Computed values

[DD-PBE0 on HSE06 geometries] wurtzite GaN (P6_3mc, #186), complex of substitutional Si on the Ga site and substitutional Li on the Ga site, charge state +1, total spin 1, approximate point group C1: net spin on all the Ga atoms = -0.03 electrons, net spin on all the Li atoms = 0.06 electrons, net spin on all the N atoms = 1.98 electrons, net spin on all the Si atoms = 0.00 electrons
[rev-vdW-DF2] reaction CoCp(CO)2* → Co(cyclo[CCHCHCHCH])(CO)2* + H* on Co/Si-terminated CoSi(100) precovered with 5.1 CH3 per nm², slab cell with a surface area of 1.56 nm² (remark: this method missed its lab check on clean surfaces' barriers): activation barrier from the adsorbed reactant = 0.20 eV, energy of the transition state relative to the gas-phase reactant = -1.56 eV, energy of the transition state less that on the clean surface, both relative to the gas = 0.55 eV
[r2SCAN-D4/SMD//B3LYP-D4] the aqueous cleavage of the Si-O bond of Si(SiH3)3-OH (a cluster model of silicon) by acid hydrolysis with H3O⁺, 3 further explicit waters, etchant at 1 mol/L, associative path (remark: this method missed its lab check; probably too high, as the hydronium must stay beside the bond): Gibbs energy of the reactant complex relative to the separated reactants (25 °C) = 26.6 kJ/mol, Gibbs energy of the intermediate relative to the separated reactants (adduct, 25 °C) = 80.4 kJ/mol, Gibbs energy of the product complex relative to the separated reactants (25 °C) = 24.1 kJ/mol
[r2SCAN with a full core hole] a-InGaZnO (In:Ga:Zn = 1:3:2), O atom (of a hydroxyl; neighbours Zn at 2.08 Å (which has 4 O), Zn at 2.08 Å (4 O), In at 2.17 Å (6 O); H at 0.987 Å; 0.99 Å from the defect) at interstitial H (charge +1; as a hydroxyl; nearest metals Zn at 2.5 Å, Zn at 2.5 Å, In at 2.6 Å, In at 2.7 Å and In at 2.8 Å), 1 eV smearing, energy calibration from the experimental ZnO peak position (remark: such values missed their lab check; a learned potential made the glass): onset of the O K-edge absorption (where the cross-section reaches 0.25 Mb) = 533.82 eV, centroid of the O K-edge absorption (over 528 to 548 eV) = 539.16 eV, peak energy of the O K-edge absorption (1st of 2 peaks) = 536.7 eV, peak energy of the O K-edge absorption (2nd of 2 peaks) = 538.4 eV